gaseous MoCl5(hmds), name: (bis(trimethylsilyl)amido)pentachloromolybdenum
functional: ωB97M-V//ωB97X-D3(BJ)
anion relaxation energy (E_relaxed − E_neutral geometry): -0.57 eV